HfMoSi (Pnma), Al substituting for Si, 12.5% Al
functional: GGA-PBE
density of states within about 0.4 eV of the Fermi level: 0.382 states/eV per atom

MoSeTe (Pmn21), As substituting for Te (site 1 of 2), 25% As
functional: GGA-PBEsol
density of states within about 0.4 eV of the Fermi level: 0.366 states/eV per atom

211 MAX phase AlNb2C, Ga_{Al} center, doped with 12.5% gallium
functional: RPBE
density of states within about 0.4 eV of the Fermi level: 0.371 states/eV per atom

Co3NiSi8 (Cmmm), Ru substituting for Co (site 2 of 2), 1 in 6
functional: AM05
density of states within about 0.4 eV of the Fermi level: 0.285 states/eV per atom

molybdenum monocarbide (P63/mmc), In_{Mo} center, substituted fraction x = 1/18
functional: GGA-PBEsol
density of states within about 0.4 eV of the Fermi level: 0.380 states/eV per atom

WTaS4 (Cm), neutral Vac_{S} center (site 1 of 4), supercell of 36 atoms
functional: r2SCAN+rVV10
density of states within about 0.4 eV of the Fermi level: 0.409 states/eV per atom

WSiC2 (R3m)
functional: LDA
density of states within about 0.4 eV of the Fermi level: 0.401 states/eV per atom

Ti8C5 (R-3m), neutral Vac_{Ti} center (3-fold site), supercell of 26 atoms
functional: GGA-PBE
density of states within about 0.4 eV of the Fermi level: 0.610 states/eV per atom